{"formula": "CdBi2O6", "sg": "P-31m", "xc": "MACE-MPA-0 (machine-learned potential)", "K0 [GPa]": 89}
{"formula": "In5Ga3Bi8", "sg": "C2/m", "xc": "r2SCAN", "K0 [GPa]": 50}
{"formula": "Sc₂GeSe₄", "sg": "P1, #1", "case": "ordered, space group P1, 61% unlike pairs", "xc": "PET-OMat-S (machine-learned potential)", "K0 [GPa]": 47}
{"formula": "PdPt₄Ni₃", "sg": "I4/mmm, #139", "xc": "r2SCAN", "K0 [GPa]": 231}